orthorhombic Mg2ZnO3 in Cmmm, (010) surface plane, 6.4-Å-thick slab by WC (remark: doubtful: it includes the strain energy of another functional's geometry) => surface energy per unit area 1.1 J/m²
tetragonal Ag3Te2 in P-421m, (101) surface plane, 8.3-Å-thick slab by GGA-PBEsol => surface energy per unit area 0.3 J/m²
Mg2CdTe3 in Cc, (010) surface, 13.7 Å film by HSE => surface energy per unit area 0.3 J/m²
Ca8Mg2In in Imm2, (010) surface, 8.8 Å film by HSE (remark: doubtful: it includes the strain energy of another functional's geometry) => surface energy per unit area 0.5 J/m²
Fe2CoNi in Pmmm, (110) surface, 6.1 Å film by MACE-MPA-0 (machine-learned potential) => surface energy per unit area 2.0 J/m²
orthorhombic MgHN in Ama2, (110) surface plane, 3.5-Å-thick slab by HISS (remark: doubtful: it includes the strain energy of another functional's geometry) => surface energy per unit area 1.0 J/m²
monoclinic Ba3Zn2P4 in C2/m, (010) surface plane, 6.5-Å-thick slab by r²SCAN => surface energy per unit area 0.8 J/m²
hexagonal IrZn2Ge in P63/mmc, (0001) surface plane, 12.3-Å-thick slab by WC (remark: doubtful: it includes the strain energy of another functional's geometry) => surface energy per unit area 1.2 J/m²